DFT results

When a Rh3CuZn2(010) slab (#65) (thickness t = 12.6 Å) is calculated with PET-OMat-S (machine-learned potential), the surface energy σ is 1.6 J/m2.

When Zn3STe2 (Cc) is calculated with Stillinger-Weber (force field), the bulk modulus K is 84 GPa.

We ran GGA-PBEsol on the Hf_{Au} defect in L12 Au3Cu (dopant: Hf, 8.33%) and found that its DOS within ~0.4 eV of EF is 0.390 states/eV per atom.

We ran HSE on the (010) surface of Sr2Sc2O5 (C2/m) (8.2 Å film) and found that its calculated band-gap energy is 4.1 eV.

We ran rMGGAC on the neutral Li_{i} defect in BaLaNO (#160) (28-atom supercell) and found that its calculated largest gap near EF is 1.243 eV and its calculated ε(lowest unoccupied) − ε(highest occupied) is 0.000 eV.

We ran MVS on a RuAsSe(110) slab (#14) (thickness t = 8.2 Å) and found that its E_vac − E_CBM is 5.0 eV.

When a Zr3ZnN(110) slab (#63) (thickness t = 9.5 Å) is calculated with GGA-PBEsol, the surface energy σ is 2.2 J/m2.

We ran MACE-MPA-0+D3(BJ) (machine-learned potential) on CsAu2P (#63) and found that its atomic volume is 31 Å³/atom.

When SrScAgSSe2 (#63) is calculated with r²SCAN, the calculated band-gap energy is 1.3 eV.

We ran HSE on a Mo2Rh2Pt5(001) slab (#12) (thickness t = 15.6 Å) (remark: doubtful: it includes the strain energy of another functional's geometry) and found that its surface energy σ is 3.1 J/m2.

We ran HISS on the (11-20) surface of LaRu (P63/mmc) (9.7 Å film) (remark: doubtful) and found that its DOS within ~0.2 eV of EF is 0.465 states/eV per atom.

We ran r²SCAN on a MoPd4(10-11) slab (#166) (thickness t = 9.5 Å) and found that its average nearest-neighbor distance is 2.669 angstrom, its film thickness measured between the outermost atomic centers is 8.924 angstrom and its shortest interatomic distance is 2.584 angstrom.

We ran GGA-PBEsol on the (110) surface of Ba3Au2Ge4 (C2/m) (8.3 Å film) and found that its DOS within ~0.2 eV of EF is 0.665 states/eV per atom.

When the neutral Pb_{i} defect in K2PbCr2O8 (#166) (26-atom host supercell, chemical potentials taken from the elemental phases) is calculated with HSE (remark: doubtful: it includes the strain energy of another functional's geometry), the ΔEf is 5.0 eV.

We ran r²SCAN on La2PtSe (#194) and found that its cell length a is 4.189 angstrom and its c-axis lattice parameter is 15.20 angstrom.

When W2MoVTe8 (#156) is calculated with r²SCAN+rVV10, the cell length a is 3.555 angstrom and the c-axis lattice parameter is 28.28 angstrom.